First-principles data

underdense amorphous InGaZnO4 of density 5.53 g/cm³, O atom (bonded to 1 In, 1 Ga and 2 Zn at 1.91 to 2.23 Å), defect-free quenched configuration #4 by r2SCAN with semicore states (remark: such values missed their lab check; a learned potential made the glass) => NQCC C_Q for ¹⁷O 1.78 MHz
interstitial H2O (molecular or as 2 OH) in a-In-Ga-Zn-O with In:Ga:Zn = 5:1:3, at a site beside a void where it rests at charge 0 as two hydroxyls, with O bonded to Zn at 1.93 Å, In at 2.14 Å, and O bonded to In at 2.18 Å, Zn at 2.22 Å, In at 2.25 Å, Fermi level at the conduction band minimum, against water vapour by HSE06 (remark: a learned potential made the glass; not checked against measurements, and a related check on crystals missed; without dispersion; one site in one model) => defect formation energy, q = 0 -0.52 eV
non-crystalline RuO2 skin on Ru(0001) carrying 3.8 OH groups per nm² (native oxide of ruthenium, modelled), reaction O-H* + SiMe2(NMe2)2 → O-SiMe2(NMe2)* + HNMe2 (SiMe2(NMe2)2 = bis(dimethylamino)dimethylsilane), 1.57 nm² of surface per supercell by r2SCAN+rVV10 (remark: this method missed its lab check on barriers; a higher saddle may lie on the way; its electronic state is in doubt; one patch of a glass that a learned potential made) => transition-state level, with the zero of energy at the separated reactants -1.11 eV
amorphous In-Ga-Zn-O (In:Ga:Zn = 4:2:3), metal with a share of the trapped electrons at interstitial H (charge -1; with two electrons trapped on metals) by LAK ΔSCF on r2SCAN geometries (remark: not checked against measurements; a learned potential made the glass; most sites may ionize in a larger cell; some sites include a lasting rearrangement of the glass; most sites are probably less stable than at charge +1) => 1-standard-deviation spread of the In 3d XPS chemical shift over the 28 sites at which that atom is indium 0.30 eV, 1-standard-deviation spread of the Zn 2p XPS chemical shift over the 5 sites at which that atom is zinc 0.33 eV
surface reaction NH2NH_ads → NHNH_ads + H_ads on single-crystal Ir(111) by harmonic transition-state theory on r2SCAN+rVV10//rev-vdW-DF2 (remark: the same calculation in rev-vdW-DF2 missed its lab check on barriers) => log10 k_f(200 °C) in s⁻¹ 3.2, log10 k_f(300 °C) in s⁻¹ 5.0, log10 k_f(400 °C) in s⁻¹ 6.3, log₁₀(k_−1/s⁻¹), reverse step, per site with θ = 1 for each reacting adsorbate, T = 300 °C 5.3
the gas-phase dissociative ionization e⁻ + InMe2Br → InMe2⁺ + Br + 2 e⁻ by r2SCAN-D4//ωB97X-D3(BJ) (remark: not checked against measurements) => thermochemical threshold E_th(0 K) 9.70 eV
elementary step AlH(CH3)Br* + * → Al(CH3)Br* + H* on Al3Ta(110) with Al termination by rev-vdW-DF2 => Al-H bond length in the transition state (breaking bond) 2.58 Å, magnitude of the TS imaginary frequency with the slab atoms held fixed 350 1/cm, net charge on the adsorbate at the saddle point (Bader partitioning) -1.02 e, ZPE correction to the forward barrier -0.06 eV
scandium at the Σ5 (210)[001] symmetric tilt grain boundary in fcc rhodium, solute coverage of one atom per 0.81 nm² by RPBE (remark: only its sign in r2SCAN was checked against measurements) => Rice-Wang change in work of separation per solute atom, solute at its most stable site on either fracture surface (negative if embrittling) -0.13 eV
wz-GaN, (0001) thin film, in-plane biaxial strain 0%, homogeneous ferroelectric switching along the path through the planar h-BN-like configuration by HSE06 on r2SCAN+rVV10 geometries => calculated bandgap energy (at the transition state) 3.31 eV
Si(001) 2×1 surface, H-terminated away from the reaction site, with one Ga atom in the nearest top-layer site of the same kind not bonded to the reaction site, reaction Si2H6(g) → SiH3* + SiH3* (dissociative adsorption) at the two atoms of one dimer (bare Si and bare Si), H-free Ga, 2.36 nm² cell by RPBE//r2SCAN+rVV10 (remark: r2SCAN+rVV10 missed its lab check on barriers) => surface reaction barrier from the adsorbed reactant, E_act 0.46 eV, ΔE‡ measured from the infinitely separated reactants 0.63 eV, E_a,rev 2.54 eV, energetic span of the reaction path (largest rise from any state to a later one) 0.63 eV
product complex of the gas-phase ligand exchange Pt(MeCp)(CH3)3 + AlH(CH3)2 → PtH(MeCp)(CH3)2 + Al(CH3)3, calculated as a singlet by ωB97M-V//ωB97X-D3(BJ) (remark: not checked against measurements) => enthalpy change from the free reactants at 298 K -101.9 kJ/mol
amorphous In-Ga-Zn-O (In:Ga:Zn = 3:1:1), O atom (bonded to 2 Ga and 1 Zn; 2.61 Å from the defect) at interstitial H (charge -1; as a hydroxyl; nearest metals Zn at 2.3 Å, Zn at 2.4 Å, Ga at 2.5 Å, Ga at 2.6 Å and In at 2.6 Å) by r²SCAN (remark: not checked against measurements; a learned potential made the glass; it may ionize in a larger cell; metals trap two of the electrons, and in HSE06 such forms are almost never as stable as charge +1; without the cell's charged background, about 0.2 eV higher per unit of positive charge; with the core hole its sign may differ) => O 1s binding energy shift without final-state effects, relative to the O average in the defect-free film 0.05 eV, O 1s binding energy shift without final-state effects, relative to the same atom in the absence of the defect -0.24 eV
RhSi in Pnma by LAK (remark: not checked against measurements) => areal ballistic conductance for transport normal to the (111) plane 0.311 ×10¹⁵ S/m², direction-averaged specific Sharvin conductance 0.254 ×10¹⁵ S/m²
oxidation of the Ge–S bond in the GeS2 cluster model GeH2(OH)-SGeH3 by Br2 in aqueous solution, 3 more waters included explicitly, 1 mol dm⁻³ etchant, oxidation proceeds stepwise by B3LYP-D4/C-PCM (remark: this method missed its lab check; the vibrations don't confirm a saddle; B3LYP-D4 and ωB97M-V disagree, so the saddle may be misplaced) => rise in G at 25 °C evaluated between the same two points as the ωB97M-V barrier -3.9 kJ/mol
one zirconium atom incorporated on the nickel sublattice of NiSi at 0.3 Å below the Ni/Si-terminated (111) face, zirconium atom shifts off its nominal site on relaxing, crystal axes b < a < c by r2SCAN+rVV10 on rescaled rev-vdW-DF2 geometries (remark: the same calculation in rev-vdW-DF2 missed its lab check on pure metals; a host atom moved far off its site) => Zr_Ni defect formation energy (μ_Zr from solid Zr, μ_Ni from ferromagnetic bulk Ni) -0.33 eV
dissociative ionization of gaseous ZrH3Cl into ZrH2Cl + H⁺ + 2 e⁻ by electron impact by ωB97M-V//ωB97X-D3(BJ) (remark: not checked against measurements; a structure keeps a stray imaginary mode) => thermochemical threshold E_th(0 K) 16.49 eV
Ar–Ti pair (neutral atoms, isolated), different orbitals for different spins, lowest state found by scalar-relativistic r2SCAN => ⟨S²⟩ at 0.5 Å 2.02, ⟨S²⟩ at 0.6 Å 2.01, ⟨S²⟩ at 0.7 Å 2.00, ⟨S²⟩ at 0.8 Å 6.00, ⟨S²⟩ at 0.9 Å 6.01, ⟨S²⟩ at 1 Å 6.01
the reaction Ru(Me-amd)(CO)* → Ru(Me-amd)* + CO* on Ru/Si-terminated CsCl-type RuSi(110), Me-amd: N,N'-dimethylacetamidinate by rev-vdW-DF2 (remark: this method missed its lab check) => activation energy from the adsorbed reactant 0.91 eV
amorphous HfO2 with an unpassivated surface, ligand transfer O* + NbCl5 → O-NbCl4* + Cl*, which hands Cl to a top Hf atom (originally bonded to 5 O), periodic surface cell, 1.19 nm² in area by RPBE//r2SCAN+rVV10 (remark: not checked against measurements; one patch of a glass that a learned potential made; the ligand ends on another atom) => reaction energy ΔE = E(product) − E(separated reactants), most favorable site found -1.51 eV
bond scission in adsorbed SiCl3 yielding SiCl2* + Cl* on the Si/Ti-terminated (131) plane of the C54 polymorph of TiSi2 (Miller indices for a < b < c) by harmonic transition-state theory on optB88-vdW//rev-vdW-DF2 (remark: the same calculation in rev-vdW-DF2 missed its lab check on barriers) => log10 k_f(200 °C) in s⁻¹ 12.3, log10 k_f(300 °C) in s⁻¹ 12.4, log10 k_f(400 °C) in s⁻¹ 12.5, log₁₀(k_−1/s⁻¹), reverse step, per site with θ = 1 for each reacting adsorbate, T = 300 °C 2.1
the gas-phase dissociation GaH(NH2) → GaH + NH2 by PBE0-D3(BJ)//ωB97X-D3(BJ) (remark: not checked against measurements) => bond dissociation energy at 0 K 2.19 eV
gas-phase dissociative ionization e⁻ + YCl3(NHMe2) → YCl3 + HNMe2⁺ + 2 e⁻ by r2SCAN-D4//ωB97X-D3(BJ) (remark: not checked against measurements) => thermochemical threshold E_th(0 K) 9.60 eV
Al3Ti in I4/mmm, 0.2 at% Al above stoichiometry, D0_22 (tI8) polymorph by RPBE + dilute-defect thermodynamics (remark: the same calculation in r2SCAN missed its lab check on diffusion in compounds) => Q_eff (E_f + E_m) for diffusion via Ti interstitials, ⊥ c, 300 °C 5.89 eV
clean (0001)-oriented α-Al2O3 surface, Cl atom (bonded to Cl) of intact adsorbed Cl2, adsorbate coverage of 0.73 per nm² by r2SCAN+rVV10 (remark: at best metastable, as a reacted form is lower) => Cl-Cl bond distance 2.07 Å, vertical distance above the highest heavy atom of the adsorbate-free surface 4.1 Å
aqueous [MoO(OH)2(H2O)3]⁺ ion, distorted octahedron, spin multiplicity 2 by ωB97M-V/SMD//B3LYP-D4 with no outer waters => Mo–O(oxo) WBI 1.91, Wiberg index for the molybdenum–hydroxide bond 0.82, minimum Mo–water Wiberg bond order 0.21, highest Wiberg bond index (WBI) between Mo and a coordinated water molecule 0.30
gaseous SiCpF3, name: (cyclopentadienyl)trifluorosilane by binary-encounter-Bethe (BEB) theory on Hartree-Fock orbitals with an ωB97M-V threshold (remark: not checked against measurements) => maximum total electron-impact ionization cross section 14.7 Å², electron energy at the peak of the ionisation cross section 89 eV
HfSi2 in Cmcm, mode I cleavage on (010), C49 structure, axes c < a < b, cut between atomic planes 1.55 Å apart, with Si outermost on both sides by r²SCAN => unrelaxed separation energy at an opening displacement of 1.4 Å 3.021 J/m^2, unrelaxed separation energy at an opening displacement of 1.9 Å 3.457 J/m^2, unrelaxed separation energy at an opening displacement of 2.6 Å 3.678 J/m^2, unrelaxed separation energy at an opening displacement of 3.6 Å 3.776 J/m^2, unrelaxed W_sep at large separation 3.818 J/m^2
Zn diffusion along the Σ7 (321)[-111] symmetric tilt grain boundary in fcc Al by r²SCAN (remark: this method missed its lab check) => ΔE_sub of Zn relative to the most stable Zn state there 0.00 eV, energy difference between the substitutional Zn–vacancy pair on Al sites and the most stable state of Zn there 0.33 eV, E(Zn interstitial or interstitialcy) − E(most stable Zn state there) 0.31 eV
adsorbed layer of N atoms on Al-terminated NiAl(100), slab area 1.0 × 10⁻¹⁴ cm² per cell by RPBE//rev-vdW-DF2 (remark: not checked against measurements; the surface itself rearranges) => mean reaction energy per adsorbate for forming the adlayer from N2(g), at 12.1 nm⁻² -0.96 eV, mean reaction energy per adsorbate for forming the adlayer from N2(g), at 13.1 nm⁻² -0.81 eV
gas-phase dissociative ionization e⁻ + SiH2(NEtMe) → SiH2 + NEtMe⁺ (rearranged) + 2 e⁻ by PBE0-D3(BJ)//ωB97X-D3(BJ) (remark: not checked against measurements) => thermochemical threshold E_th(0 K) 8.31 eV
Cu2O(100) slab with 5.6 bridge-bonded OH per nm² (native Cu oxide model), reaction C3H9OSi* + H* → C3H10OSi at a full inhibitor layer of (dimethylamino)trimethylsilane (bound by SiMe3(NMe2) + H* → SiC3H9* + C2H7N; 2.8 per nm²), 1.43 nm² of surface per supercell by r2SCAN+rVV10 (remark: this method missed its lab check on layers' densities and losses; a lower path may exist; an unconfirmed saddle) => energy barrier to reaction 1.89 eV
adsorbate-free Ru(0001) surface, ordered monolayer of the phosphonic acid C6H7O3P (R-PO(OH)2 → RPO3* + H2, R = phenyl), Γ = 3.17 molecules nm⁻², 1/cell by rev-vdW-DF2 => avg. no. of bonds to substrate 3 per molecule, average O–Ru bond length (molecule–surface) 2.05 Å